Calculated properties

With DFT (PBEsol), we obtain for a neutral S vacancy (site 1 of 3) in Ce3FeAlS7 in P63 (24-atom cell) a density of states within about 0.4 eV of the Fermi energy of 2.301 states/eV per atom, a near-E_F spin polarization of 55.78 %, a total magnetization of the cell of 8.014 μ_B and a maximum local spin moment of 2.131 μ_B.

Calculations on a neutral H interstitial in Ca2PdIn in P4/mmm (32-atom cell) with HSE06 hybrid DFT yield a density of states within about 0.4 eV of the Fermi energy of 0.418 states/eV per atom.

Calculations on a neutral Pd-on-Ir antisite in tetragonal IrPdNi2Si2 in P4mm (calculated in a cell of 24 atoms) with DFT-LDA yield a density of states within about 0.4 eV of the Fermi energy of 0.319 states/eV per atom.

Calculations on MnCoSi2 in C2/m with r²SCAN+rVV10 yield a density of states within about 0.4 eV of the Fermi energy of 0.269 states/eV per atom.

Calculations on tetragonal Ba4As in I4/m with DFT (PBEsol) yield a density of states within about 0.4 eV of the Fermi energy of 1.073 states/eV per atom.

Calculations on Pb substituting for Si (site 1 of 3) in Ru6ZnSi5 in C2/m (1 in 10) with r²SCAN+rVV10 yield a density of states within about 0.4 eV of the Fermi energy of 0.297 states/eV per atom.

With TM, we obtain for tetragonal YbBi2O4I in P4/mmm a density of states within about 0.4 eV of the Fermi energy of 0.467 states/eV per atom.

Calculations on a neutral Sc vacancy (6-fold site) in MgSc4C2S in P-6m2 (32-atom cell) with HSE06 hybrid DFT yield a density of states within about 0.4 eV of the Fermi energy of 0.247 states/eV per atom.

Calculations on neutral interstitial B in hexagonal ScSe (scandium monoselenide) in P63/mmc (calculated in a cell of 36 atoms) with r2SCAN meta-GGA yield a density of states within about 0.4 eV of the Fermi energy of 0.620 states/eV per atom.

Calculations on cubic TiMn2Sb in Fm-3m with BEEF-vdW (remark: doubtful) yield a density of states within about 0.4 eV of the Fermi energy of 0.829 states/eV per atom, a near-E_F spin polarization of -39.56 % and a maximum local spin moment of 2.953 μ_B.

Calculations on Nb substituting for Ta (12-fold site) in Ta3B2 in P4/mbm (1 in 24) with r²SCAN+SOC yield a density of states within about 0.4 eV of the Fermi energy of 0.272 states/eV per atom.

Calculations on MoPt in Pmma with AM05 yield a density of states within about 0.4 eV of the Fermi energy of 0.702 states/eV per atom.